{"formula": "H-terminated Si(100)-(2×1), one H per surface dimer atom", "case": "reaction Si-H* + SiH4 → Si-SiH3* + H2, 1.18 nm² cell", "xc": "rev-vdW-DF2//r2SCAN+rVV10", "remark": "not checked against measurements", "reaction energy (from the separated reactants to the adsorbed products) [eV]": -0.24, "reaction energy (from the separated reactants to the separated products) [eV]": -0.21, "desorption energy of the gaseous product [eV]": 0.03}
{"formula": "the reaction RuCl4* + H* → RuCl3* + HCl* on Ru(0001)", "xc": "r2SCAN+rVV10//rev-vdW-DF2", "remark": "this method puts whole depositions too far uphill", "reaction energy (each species adsorbed separately) [eV]": 2.22}
{"formula": "reaction Mo(EtCp)2* → Mo(EtCp)* + (EtCp)* on Mo(110)", "xc": "rev-vdW-DF2", "remark": "this method puts whole depositions too far uphill", "reaction energy (each species adsorbed separately) [eV]": 0.01}
{"formula": "H-terminated Ge(100)-(2×1), one H per surface dimer atom", "case": "reaction Ge-H* + SiH3Cl → Ge-SiH3* + HCl, 1.28 nm² cell", "xc": "ωB97M-V//r2SCAN+rVV10", "remark": "not checked against measurements", "reaction energy (from the separated reactants to the adsorbed products) [eV]": 0.30, "reaction energy (from the separated reactants to the separated products) [eV]": 0.51, "desorption energy of the gaseous product [eV]": 0.21}
{"formula": "the reaction Co(Me-amd)2* + H* → Co(Me-amd)* + HMe-amd* on Si-terminated CoSi2(111)", "case": "HMe-amd: N,N'-dimethylacetamidine, Me-amd: N,N'-dimethylacetamidinate", "xc": "r2SCAN+rVV10//rev-vdW-DF2", "remark": "this method puts whole depositions too far uphill", "reaction energy (each species adsorbed separately) [eV]": -0.61}
{"formula": "a-Si3N4 with an areal density of 4.3 per nm² for NH2 and 4.3 per nm² for NH", "case": "reaction N-H* + AlCl3 → N-AlCl2* + HCl, 1.16 nm² cell", "xc": "HSE06-D3(BJ)//r2SCAN+rVV10", "remark": "not checked against measurements; its edge-sharing tetrahedra may be unusually reactive; one patch of a glass that a learned potential made; the adsorbed by-product has given its proton to another atom; the slab has a lower form", "reaction energy (from the separated reactants to the adsorbed products) [eV]": -2.18, "desorption energy of the gaseous product [eV]": 0.99}
{"formula": "α-cristobalite SiO2(101) with 4.9 Q3 silanols (single Si-OH) per nm²", "case": "reaction O-AlMe2* + H2O + H2O → O-AlMe(OH)* + CH4 + H2O (co-reactant's ligand exchange; following O-H* + AlMe3 → O-AlMe2* + CH4; the grafted Al is bonded to one O and one OH of the surface), 1.63 nm² cell", "xc": "ωB97M-V//r2SCAN+rVV10", "remark": "not checked against measurements", "reaction energy (from the separated reactants to the separated products) [eV]": -1.55, "reaction energy (from the separated reactants to the separated products, at the best site found) [eV]": -1.82, "reaction energy (from the separated reactants to the adsorbed products, before desorption) [eV]": -2.18, "desorption energy of both gaseous products [eV]": 0.63}
{"formula": "clean (110) surface of AlAs", "case": "reaction Be (adatom) + Al (top layer) → Be (top layer) + Al (adatom) (an adatom's exchange into the top layer), 1.36 nm² cell", "xc": "HSE06-D3(BJ)//r2SCAN+rVV10", "remark": "not checked against measurements", "reaction energy [eV]": -0.20}
{"formula": "surface reaction PH(ads) → H(ads) + P(ads) on Si-terminated Mo3Si(110)", "xc": "r2SCAN+rVV10//rev-vdW-DF2", "remark": "not checked against measurements", "reaction energy (each species adsorbed separately) [eV]": -0.11}
{"formula": "reaction CH2CC* + O* → CHCC* + OH* on the Rh(211) surface", "xc": "optB88-vdW//rev-vdW-DF2", "remark": "not checked against measurements", "reaction energy (each species adsorbed separately) [eV]": 0.22}
{"formula": "the reaction CH* → C* + H* on Mo/Si-terminated tetragonal MoSi2(110)", "xc": "optB88-vdW//rev-vdW-DF2", "remark": "not checked against measurements", "reaction energy (each species adsorbed separately) [eV]": 0.86}
{"formula": "reaction MoH(NH2)Cp2* → MoHCp2* + NH2* on Mo/N-terminated β-Mo2N(001)", "xc": "r2SCAN+rVV10//rev-vdW-DF2", "remark": "this method puts whole depositions too far uphill", "reaction energy (each species adsorbed separately) [eV]": -0.07}